Simulation summary

TiV$_8$ (I4/mmm) / r²SCAN / magnetic moment: 0.0 μB/atom
Ba$_3$As$_2$O$_6$ (R$\bar{3}$m) / r²SCAN / magnetic moment: 0.0 μB/atom
SrNi$_4$Sn$_2$ (I4/mcm) / PBEsol / magnetic moment: 0.0 μB/atom
ZnBeSe$_2$ (Pna2$_1$) / r2SCAN+rVV10 / magnetic moment: 0.0 μB/atom
TaRu2Be (Fm-3m) / r²SCAN / magnetic moment: 0.0 μB/atom
La$_7$Ti$_8$VSb$_8$O$_{48}$ (P312) / r2SCANh (remark: the magnetic order is undecided) / magnetic moment: 0.0 μB/atom
Ti15OsS32 (C2/m) / r2SCANh (remark: the magnetic order is undecided) / magnetic moment: 0.0 μB/atom
SrCoAl4 (Pmma) / r²SCAN / magnetic moment: 0.0 μB/atom
Sr$_{15}$Cu$_8$SnO$_{24}$ (P1) / r2SCAN+U / magnetic moment: 0.0 μB/atom
Cd$_3$BeTe$_4$ (I$\bar{4}$2m) / HSE06 / magnetic moment: 0.0 μB/atom
ZrOsAl (Amm2) / r²SCAN (remark: the magnetic order is undecided) / magnetic moment: 0.1 μB/atom
Li15Nb16O48 (R3) / r²SCAN / magnetic moment: 0.0 μB/atom